Task: estimate the SevenNet-l3i5 (machine-learned potential) result for Hf3ZrO8 (space group P-4m2) ((001)-plane biaxial strain: -3%).
Answer: E_strain 35.25 meV atom⁻¹ and ⟨σ∥⟩ (tension positive) -16.79 GPa

Q: What does DFT-PBEsol give for Mg2LaTaO6 (space group R-3) (uniaxial strain ε = +2% along [11-20])?
A: The E_strain is 3.251 meV atom⁻¹ and the applied uniaxial stress (σ > 0 for tension) is 4.263 GPa.

Task: estimate the rev-vdW-DF2 result for beta-indium monoselenide (under +3.38% shear between [11-20] and [1-100]).
Answer: E_strain 2.216 meV atom⁻¹ and shear stress 0.695 GPa

Q: What does DFT-r2SCAN give for zinc gallate spinel ((001)-plane biaxial strain: +1.5%)?
A: The E_strain is 3.415 meV atom⁻¹ and the ⟨σ∥⟩ (tension positive) is 3.524 GPa.

Q: What does DFT-r2SCAN give for YRu3Si2 (space group P6/mmm) ((10-10)-plane biaxial strain: +2%) (remark: doubtful)?
A: The E_strain is 12.53 meV atom⁻¹.

Q: What does SevenNet-0 (machine-learned potential) give for Cu2SiSe4 (space group I-42m) ((110)-plane biaxial strain: +0.8%)?
A: The E_strain is 0.533 meV atom⁻¹ and the ⟨σ∥⟩ (tension positive) is 0.463 GPa.

Task: estimate the DFT-r2SCAN result for In2Ga3As5 (space group Imm2) (+2% biaxial strain in the (001) plane).
Answer: E_strain 5.961 meV atom⁻¹ and ⟨σ∥⟩ (tension positive) 1.920 GPa

Q: What does DFT-PBEsol give for Sn2Ge3Se5 (space group Immm) ((001)-plane biaxial strain: -1.5%)?
A: The E_strain is 4.446 meV atom⁻¹ and the ⟨σ∥⟩ (tension positive) is -1.989 GPa.